Simulation summary

hybrid DFT (HSE06) predicts that the (0 0 1) face of KAuS₃ (potassium gold sulfide) (space group C2/c, #15) (film thickness 10.3 Å) has a calculated band gap of 2.86 eV.

HISS predicts that a (112̄0)-oriented intermetallic Ti₂PtNiAl₂ surface (space group P6̄m2, #187) (film thickness 8.7 Å) has a calculated band gap of 0.00 eV.

HSEsol predicts that the (100) surface of SrPdAl3 (space group I4mm) (6.5 Å film) has a calculated band gap of 0.00 eV.

HSEsol gives Hf₂S₄Se₂V (space group C2/m, #12) (remark: doubtful) a calculated band gap of 0.40 eV.

hybrid DFT (HSE06) gives a (1 1 0)-oriented intermetallic Ca₄YIn₅ surface (space group P4/mmm, #123) (film thickness 8.0 Å) a calculated band gap of 0.00 eV.

HISS+SOC gives HfTa₃Si₂ (hafnium tantalum silicide) (space group Fmm2, #42) a calculated band gap of 0.00 eV.

SG4 gives Ti₆Ga₂O (titanium gallium oxide) (space group Fm3̄m, #225) (remark: doubtful: the gap is so narrow that the bands may be crossed or inverted) a calculated band gap of 0.04 eV.

HSE12s gives CaRuCoAs₂ (calcium ruthenium cobalt arsenide) (space group I4̄m2, #119) a calculated band gap of 0.00 eV.

HSE12s predicts that ordered Cd₀.₅Hg₀.₅S (space group P3m1, #156) has a calculated band gap of 1.24 eV.

HISS predicts that Co₅Ni₇B₄ (cobalt nickel boride) (space group P1, #1) has a calculated band gap of 0.00 eV.

MS-PBEl predicts that MnNiN₂ (manganese nickel nitride) (space group I4̄2d, #122) has a calculated band gap of 0.00 eV.

TM predicts that a (0 1 0)-oriented intermetallic Sr₂AgAl surface (space group P2₁/m, #11) (film thickness 9.3 Å) has a calculated band gap of 0.00 eV.